Al2Rh3Mo (P4/mmm), -1.5% strain applied along the [001] axis by MACE-MPA-0 (machine-learned potential) => atomic volume 13.8 Å^3/atom
SnTeS4 (P-1), (100) plane strained biaxially by -1% by rev-vdW-DF2 => atomic volume 23.6 Å^3/atom
CaB4O7 (Cmcm), +3.6% biaxial strain in (001), no Poisson relaxation by r²SCAN => calculated minimum vertical band gap 7.098 eV
MgScNO (Pbcm), at 3 GPa by PET-MAD-S 1.6 (machine-learned potential) => atomic volume 12.0 Å^3/atom